Computed values

1. Ir(EtCp)(CO)2 + OH → Ir(cyclo[C(CHCH3)CHCHCHCH])(CO)2 + H2O in the gas phase: PBE0-D3(BJ)//ωB97X-D3(BJ) (remark: the same calculation in ωB97M-V missed its lab check on activation energies) activation enthalpy at 298 K relative to the separated reactants on the doublet surface -30.9 kJ/mol
2. gas-phase reaction GaF3 + CH3SH → Ga(CH3S)F2 + HF: PW6B95-D3(BJ)//ωB97X-D3(BJ) (remark: the same calculation in ωB97M-V missed its lab check on activation energies; the saddle lies below the separated products) enthalpy of activation at 298 K (singlet pathway, from separated reactants) -43.5 kJ/mol